First-principles data

Compound  Space group  System  Method  Remark  Result
ordered CdS₀.₅Te₀.₅ (11-20)  R3m, #160  4.4 Å film  WC  doubtful: it includes the strain energy of another functional's geometry  surface formation energy 0.23 J m⁻²
BaSeS  Cmcm, #63  2D form, 3 layers  HSEsol  -  calculated Eg 1.87 eV
Ba₂LaTaO₆  C2/m, #12  In incorporated on the Ta sublattice, 1 in 4  PBEsol  doubtful: the moment doesn't fit the electron count, so bands are partly filled on this k-mesh  total magnetic moment per cell 0.677 μ_B; maximum atom-resolved spin moment 0.140 μ_B
Pd3InSn  C2/m  (100) surface, 9.7 Å film  r2SCAN  doubtful  electronic DOS in a window of about ±0.2 eV centered on the Fermi energy 0.404 states/eV per atom